First-principles data

At the r²SCAN level, the L12 Al3Sc Σ5 (310)[001] symmetric tilt boundary with Ru replacing Al (0.95 solute atoms per nm²) (remark: not checked against measurements) shows a segregation energy from the same sort of site in bulk Al3Sc (negative if bound) (most stable site) of -1.64 eV.